Calculated properties

NbPSe (P4/nmm)
functional: r2SCAN
incompressibility: 44 GPa

monoclinic As3 Cd1 In2 P1 Sn1 (Cc)
functional: PET-OMAD-S (machine-learned potential)
incompressibility: 55 GPa

Sc7Fe2Te2 (Imm2)
functional: PET-OMat-S (machine-learned potential)
incompressibility: 69 GPa

trigonal C3 Si1 Ti1 W1 (P3m1)
functional: PET-OMat-S (machine-learned potential)
incompressibility: 191 GPa

hexagonal K1 O2 Ta1 (P63/mmc)
functional: SevenNet-0+D3(BJ) (machine-learned potential)
incompressibility: 148 GPa

CsLaCdSe3 (Cmcm)
functional: PET-OMat-S (machine-learned potential)
incompressibility: 19 GPa

rhombohedral Ca2 O6 Sr1 U1 (R-3)
functional: MACE-MPA-0 (machine-learned potential)
incompressibility: 90 GPa

monoclinic ordered Ga0.25In0.25Al0.5N (C2/m), with the lattice vectors of ScInAl2N4
functional: PET-OMat-S (machine-learned potential)
incompressibility: 164 GPa

Sr2SeI2 (R-3m)
functional: rVV10
incompressibility: 21 GPa

tetragonal Mn1 Pt3 Si4 Y2 (P-4m2)
functional: SevenNet-0 (machine-learned potential)
incompressibility: 129 GPa

monoclinic Ca1 O6 Pd1 Se2 (C2/c)
functional: SevenNet-l3i5 (machine-learned potential)
incompressibility: 45 GPa

tetragonal Ba2 Nb1 O6 Ti1 (P4/mmm)
functional: MACE-MPA-0 (machine-learned potential)
incompressibility: 158 GPa

ZrSnMoO6 (Cm)
functional: PET-OMat-S (machine-learned potential)
remark: doubtful: it relaxed to a cell whose proportions differ from the given one's by over 8%
incompressibility: 119 GPa

cubic Cr1 Fe4 Rh1 (F-43m)
functional: LDA
remark: doubtful
incompressibility: 250 GPa

Mg3AuIn2 (P4/mmm)
functional: MACE-MPA-0 (machine-learned potential)
incompressibility: 43 GPa

rhombohedral Mo1 Ta7 (R-3m)
functional: PET-OMat-S (machine-learned potential)
incompressibility: 191 GPa

ZrP2O6Cl2 (P-3m1)
functional: rev-vdW-DF2
incompressibility: 45 GPa

triclinic Ag1 Cl12 Sb2 (P-1)
functional: r²SCAN+D3(BJ)
incompressibility: 15 GPa

monoclinic Ga1 Na1 P1 (C2/m)
functional: PBEsol
incompressibility: 42 GPa

In2Ga5P6Sb (R3m)
functional: PET-OMat-S (machine-learned potential)
incompressibility: 63 GPa

orthorhombic Ag2 Br3 Cs1 (Cmcm)
functional: PBEsol
incompressibility: 12 GPa

Pt2Cu3 (R-3m)
functional: EAM (force field)
incompressibility: 156 GPa

trigonal ordered HgS0.75Se0.25 (P3m1)
functional: SevenNet-l3i5 (machine-learned potential)
incompressibility: 47 GPa

rhombohedral Hf1 In2 Mg1 O6 (R-3)
functional: PBEsol
remark: doubtful: the cells may differ in a second way, such as a distortion that only some of them made, so their differences needn't come from the stated change
incompressibility: 137 GPa